DFT results

triclinic MgIn2SeSTe2 (No. 1) was studied in AM05, where its formation energy per atom equals -0.57 eV per atom.
Nb3Rh (Pm-3n) (+2% biaxial strain in the (111) plane) was studied in r2SCAN meta-GGA, where its a equals 5.181 Å, its density ρ equals 9.125 g/cm^3, its mean distance to the closest neighbouring atom equals 2.658 Å, its shortest Rh–neighbor distance in the first coordination shell equals 2.860 Å, its largest Rh–ligand distance in the first coordination shell equals 2.932 Å and its out-of-plane strain normal to (111) equals -2.131 %. Measurements on unstrained Nb3Rh (A15, Pm-3n) find a = 5.115 Å (quenched from 1000 C, X-ray diffraction).
orthorhombic Ga2AlNP2 (No. 44) (under 8 GPa) was studied in LDA (VWN), where its theoretical VBM–CBM gap equals 0.43 eV.
cubic W3Mo (No. 223) was studied in EAM (force field), where its V/N equals 16.6 A^3/atom.